Formula, Space group, System, Functional, Remark, Maximum zone-center phonon frequency (no LO-TO splitting) [cm-1]
ZnCuTi₄, P4/mmm, -, PBEsol, without LO-TO splitting, 287
BiCdTlCl₆, P312, -, r2SCAN, without LO-TO splitting, 248
CdMg₂Se₂Te, Cmc2₁, -, r2SCAN, without LO-TO splitting, 290
HfZnN₂, R3̄m, -, LDA, without LO-TO splitting, 653
Ga₂In₂PSb₃, P3m1, uniaxial [0001] strain of +0.8%, PET-OMAD-S (machine-learned potential), without LO-TO splitting, 298
SrCa2F6, P-31m, -, r2SCAN+D3(BJ), without LO-TO splitting, 399
SnCaS₂, P4/mmm, -, PBEsol, without LO-TO splitting, 229
SnTaV₂, Cmcm, at the lattice parameters of Ti₂TaSn, MACE-MPA-0 (machine-learned potential), without LO-TO splitting, 210
GaInSe₂, R3m, -, rVV10, without LO-TO splitting, 273
RuW₂N, P6̄m2, -, HSE06, without LO-TO splitting, 532
half-Heusler SnPtMg, -, -, LDA, without LO-TO splitting, 236
Pd₄Se, P4̄2₁c, "(001)-plane biaxial strain: -3%, cell clamped out of plane", r2SCAN, without LO-TO splitting, 252